Computed values

Crystal & Space group & Case & Theory & Remark & Result \\
\hline
monoclinic CaSeO$_{3}$ & P2$_{1}$/c, #14 & holes & HSE06 with spin–orbit coupling & - & S (600 K, doping 1e+18 cm⁻³) 810 μV/K; S (600 K, doping 1e+19 cm⁻³) 612 μV/K; S (600 K, doping 1e+20 cm⁻³) 414 μV/K; S (600 K, doping 1e+21 cm⁻³) 215 μV/K \\
GaAl2Te3 & C2/m & electrons & HSE06 with spin–orbit coupling & - & maximum power factor divided by relaxation time at 300 K with a Seebeck coefficient magnitude of at least 100 μV/K 16 ×10¹⁰ W/(m K² s) \\
monoclinic SrGaTaO$_{5}$ & C2/c, #15 & at 600 K & DFT (r2SCAN) & - & frequency below which phonons contribute 50% of κ$_{L}$ in 100 nm grains 74 cm^-1; frequency below which phonons contribute 90% of κ$_{L}$ in 100 nm grains 363 cm^-1 \\
tetragonal GaGeMoO$_{6}$ & P4$_{2}$nm, #102 & at 300 K & r2SCAN+U & - & median mean free path of heat carriers 53 nm; κ-weighted median phonon speed 4.1 km s⁻¹; κ-weighted median phonon relaxation time 9.9 ps \\
monoclinic BaAu$_{2}$GeSe$_{2}$S$_{2}$ & C2, #5 & - & r2SCAN+rVV10 and r2SCAN & signs depend on the cell's orientation & e34 coefficient 0.02 C m⁻²; e36 coefficient 0.13 C m⁻² \\
ordered inverse spinel Mg$_{2}$SnO$_{4}$ & P4$_{1}$22, #91 & at 600 K & DFT (r2SCAN) & - & upper cut-off frequency enclosing 50% of the integrated spectral thermal conductivity κ(ω) 65 cm^-1; upper cut-off frequency enclosing 90% of the integrated spectral thermal conductivity κ(ω) 120 cm^-1 \\
triclinic Bi$_{4}$O$_{7}$ & P-1, #2 & holes & r2SCAN with spin–orbit coupling & The undoped crystal's own electrons and holes change the coefficient by 10 μV/K or more up to 10¹⁸ per cm³ at 900 K, and the second set's often at heavier doping and lower temperature too. Those values hang on the gap, and on giving electrons and holes the same relaxation time. r2SCAN usually makes a gap too narrow. HSE06 gives these bands a gap of 2.14 eV & S (600 K, doping 1e+18 cm⁻³) 759 μV/K; S (600 K, doping 1e+19 cm⁻³) 560 μV/K; S (600 K, doping 1e+20 cm⁻³) 362 μV/K; S (600 K, doping 1e+21 cm⁻³) 162 μV/K \\
LiNbO3-type PbZnO$_{3}$ & - & electrons & r2SCAN with spin–orbit coupling & The undoped crystal's own electrons and holes change the coefficient by 10 μV/K or more up to 10¹⁸ per cm³ at 300 K, up to 10¹⁹ at 600 K and up to 10¹⁹ at 900 K, and the second set's often at heavier doping and lower temperature too. Those values hang on the gap, and on giving electrons and holes the same relaxation time. r2SCAN usually makes a gap too narrow. HSE06 gives these bands a gap of 1.19 eV & S (600 K, doping 1e+18 cm⁻³) -153 μV/K; S (600 K, doping 1e+19 cm⁻³) -148 μV/K; S (600 K, doping 1e+20 cm⁻³) -58 μV/K \\